Calculated properties

formula & system & method & remark & transition level above valence band of 4H-SiC (+2/+1) [eV] & transition level above valence band of 4H-SiC (+1/0) [eV] \\
\hline
Si vacancy near the interface of SiO₂ on the polar faces of 4H-SiC (model 3) & Si-face 4H-SiC (0001) with SiO₂, interface 1, site 0.6 Å inside the 4H-SiC bonded to 3 C atoms and 1 O atoms & TASK & one site in one model; the defect moves or rebonds away from this site; includes a wider rearrangement of the stack; its rebonding leaves an atom further out short of a bond; a broken-symmetry spin state; the same calculation in HSE06 missed its lab check & 0.54 & 1.88 \\